DFT results

When Hf3ZrCN3 [Pm-3m] (+1.6% biaxial strain in the (110) plane) is calculated with GGA-PBEsol (remark: without LO-TO splitting), the highest Γ-point phonon frequency is 571 cm^-1.

We ran GGA-PBEsol on Fe3CoNi2Ge2 [Fmmm] (remark: without LO-TO splitting) and found that its highest Γ-point phonon frequency is 310 cm^-1.

We ran LAK on Ti2N (titanium nitride) [P-31m, no. 162] and found that its density of electronic states g(E) within roughly 0.2 eV on either side of the Fermi level is 0.743 states/eV per atom.

We ran GGA-PBEsol on Na2LiTlI4 (sodium lithium thallium iodide) [Cmmm, no. 65] and found that its mean atomic volume is 33.0 Å³/atom.

When Mo5As2P3 [P-6m2, no. 187] is calculated with PET-OMat-S (machine-learned potential), the c44 is 161.2 GPa, the νH is 0.239, the vL (polycrystal) is 6.784 km/s, the aggregate shear-wave velocity VS is 3.974 km/s and the θD^el is 529.7 K.

We ran GGA-PBEsol on Fe6Al3VSi2 (iron aluminum vanadium silicide) [Cmmm, no. 65] and found that its mean atomic volume is 10.9 Å³/atom.

When intermetallic SrCaAuAg [F-43m, no. 216] is calculated with HISS, the wavenumber of the lowest-lying optical phonon at the Brillouin zone centre (negative if imaginary) is 43.49 cm^-1.

We ran SevenNet-l3i5 (machine-learned potential) on In7NSb6 [R3m, no. 160] and found that its formation energy is 0.05 eV atom⁻¹.

When intermetallic ZrTa2Ru [P4mm, no. 99] is calculated with HSE, the wavenumber of the lowest-lying optical phonon at the Brillouin zone centre (negative if imaginary) is 120.2 cm^-1.

We ran SCAN+rVV10 on Rb2BeO2 (rubidium beryllium oxide) [I4/mmm, no. 139] and found that its directionally averaged hole effective mass (harmonic mean) is 2.195 m₀.

We ran SevenNet-l3i5+D3(BJ) (machine-learned potential) on HgIn4As4Se [R3m] and found that its formation energy is -0.19 eV atom⁻¹.

When 8H-SiC (+1% equibiaxial strain in (0001), other strain components zero) is calculated with Tersoff (force field), the strain energy is 3.809 meV per atom and the mean in-plane normal stress in the tension-positive convention is 5.917 GPa.